## In2Te2S (Imm2, #44)
r2SCAN+rVV10 results
ρ_calc: 5.25 g/cc
formation energy with respect to competing phases: 45 meV/atom
cohesive energy per atom: 3.17 eV atom⁻¹

## YPdGa (Pnma, #62)
r2SCAN+rVV10 results
ρ_calc: 7.58 g/cc
formation energy with respect to competing phases: -46 meV/atom
cohesive energy per atom: 4.89 eV atom⁻¹
density of states at the Fermi level: 0.55 per eV per atom

## Rb2HgAsBr6 (Fm-3m, #225)
DFT-r2SCAN results
ρ_calc: 4.51 g/cc
formation energy with respect to competing phases: 71 meV/atom
cohesive energy per atom: 2.34 eV atom⁻¹
density of states at the Fermi level: 0.19 per eV per atom

## MgZrO3 (magnesium zirconate) (R-3, #148)
DFT-r2SCAN results
ρ_calc: 4.69 g/cc
formation energy with respect to competing phases: 73 meV/atom
cohesive energy per atom: 6.54 eV atom⁻¹